Within r²SCAN+rVV10, Yb$_2$CdSe$_4$ [Fd$\bar{3}$m, #227] is found to have a main component V$_{zz}$ of the EFG tensor at Cd of 0.75 ×10²¹ V/m², a η$_Q$(Cd) of 0.02, a main component V$_{zz}$ of the EFG tensor at Se of 11.3 ×10²¹ V/m² and a η$_Q$(Se) of 0.10. Electrons in alpha-GeTe [R3m] was studied in HSE06 + SOC, where its S (300 K, doping 1e+18 cm⁻³) equals -413 uV/K, its S (300 K, doping 1e+19 cm⁻³) equals -222 uV/K, its S (300 K, doping 1e+20 cm⁻³) equals -88 uV/K and its S (300 K, doping 1e+21 cm⁻³) equals -66 uV/K.